{"formula": "P at the Σ3 (112)[1-10] symmetric tilt grain boundary in fcc Rh", "case": "substituting on the most open Rh site, one solute atom per 0.71 nm²", "xc": "r2SCAN meta-GGA", "remark": "this method missed its lab check", "segregation energy from a substitutional site in bulk Rh (negative if bound) [eV]": -0.17}